DFT results

PBEsol+DMFT run on 3R-NbSe2 in R3m, #160 finished: largest local d moment surviving at long times in the paramagnet = 0.274 Bohr magnetons, largest instantaneous d-shell magnetic moment = 1.714 Bohr magnetons, QP mass enhancement = 1.194